First-principles data

- CsMo3Cl7 (space group P-31c), (2-1-14) facet: r2SCAN+U+rVV10 surface energy 0.19 J/m2
- SrCuBi (space group P63/mmc), (0001) facet: r2SCAN+rVV10 surface energy 0.98 J/m2
- Sr2RhO3 (space group Immm), (001) facet: r2SCAN meta-GGA surface energy 0.75 J/m2
- Y4AlSe3 (space group Pm-3m), (100) surface: r2SCAN meta-GGA surface energy 0.67 J/m2
- K4SrI6 (space group R-3c), (10-11) facet: r2SCAN+rVV10 (remark: perhaps lowered by a distortion) surface energy 0.23 J/m2
- LaNi2Rh3 (space group P6/mmm), (21-30) facet, NSP calculation: r2SCAN meta-GGA surface energy 2.00 J/m2
- Ho2Au2In (space group P4/mbm), (201) facet: r2SCAN meta-GGA surface energy 1.08 J/m2
- Mo2N (space group P63/mmc), (10-11) surface: r2SCAN meta-GGA surface energy 2.94 J/m2
- LiPbI3 (space group P21/m), (100) facet: r2SCAN meta-GGA surface energy 0.10 J/m2
- La5N4 (space group Immm), (013) facet: r2SCAN meta-GGA surface energy 0.87 J/m2
- Mo11NiSi24 (space group P1), (02-1) surface, no spin: r2SCAN meta-GGA surface energy 1.82 J/m2
- K3InSb2 (space group Ibam), (010) facet: r2SCAN+rVV10 surface energy 0.24 J/m2